Computed values

[PET-OMat-S (machine-learned potential)] tetragonal OsGaIn (space group I4mm): bulk modulus = 128 GPa
[PBEsol] orthorhombic Na₂PbBr₄ (space group Cmmm): volume = 31.0 Å³/atom
[LDA] tetragonal TiPdAl₅ (space group P4/mmm) (remark: doubtful: it includes the strain energy of another functional's geometry): energy of formation = -0.47 eV/atom
[r2SCAN] orthorhombic BaSr₃O₈ (space group Immm): mean distance from Sr to its 10 nearest neighbours = 2.640 Å
[r2SCAN] tetragonal Nb₂Ru₃In (space group P4/mmm): volume = 16.0 Å³/atom
[PBEsol] Th2NAsO (space group P3m1), +0.5% biaxial strain in the (0001) plane (remark: doubtful): mean electronic relative permittivity = 9.973, long-wavelength refractive index (mean over directions) = 3.158
[LAK] Heusler ZrNi₂In: energy of formation = -0.35 eV/atom
[PBEsol] CdZn4S4Se (space group I-4m2): calculated band gap = 1.52 eV